Calculated properties

When SrPd2Al9 in I41/amd, tetragonal is calculated with r²SCAN, the resistivity times mean free path along worst axis is 26.9 ×10⁻¹⁶ Ω m².
We ran r²SCAN+rVV10 on C10H10AgClN4O4S in P21212 and found that its field gradient Vzz (Ag) is -1.44 ×10²¹ V/m², its field gradient's asymmetry (Ag) is 0.06, its field gradient Vzz (S) is -27.8 ×10²¹ V/m², its field gradient's asymmetry (S) is 0.61, its quadrupole coupling size (S) is 46.6 MHz and its highest NQR line (S) is 24.7 MHz.
We ran r²SCAN on Sr2MgIrO6 in Fm-3m and found that its mean Bader charge (Sr) is 1.64 e, its mean Bader charge (Mg) is 1.77 e, its mean Bader charge (Ir) is 2.29 e and its mean Bader charge (O) is -1.22 e.
When Pd6AuSn2 in C2/m is calculated with r²SCAN, the permittivity at 633 nm (ε1) is -8.1 and the permittivity at 633 nm (ε2) is 12.